We ran HSE06+D3(BJ) on Ga2Se5 in C2/m and found that its volume is 23.4 Å³ per atom.

We ran HISS on Fe3CoPt4 (1 1 0) in P4/mmm (5.7 Å film) (remark: doubtful: the cells may be in different spin or electronic states, so their differences needn't come from the stated change) and found that its magnetic moment is 1.80 μB per atom.

When SrAsP2 in Cm is calculated with HSE06 (remark: doubtful), the calculated band gap is 0.28 eV.

We ran PBEsol on Ba substituting for La in LaGa2Al2 in I4/mmm (1 in 9) and found that its density of states within about 0.4 eV of the Fermi level is 0.436 states/eV per atom.

We ran r2SCAN on the (11-20) surface of InGa4PAs4 in R3m (8.1 Å film) and found that its electron affinity is 3.90 eV.

We ran LDA on Rb2TiBr4I2 (1 1 0) in C2/m (12.4 Å film) and found that its ionization energy is 6.05 eV.

When a neutral vacant francium site (Va_{Fr}) in FrMnBr3 in P63/mmc (30-atom cell, from the pure elements) is calculated with PBEsol (remark: not the ground state), the formation energy is 3.41 eV.

We ran PET-MAD-S 1.6 (machine-learned potential) on SrGeF6 in Fm-3m and found that its bulk modulus is 55 GPa.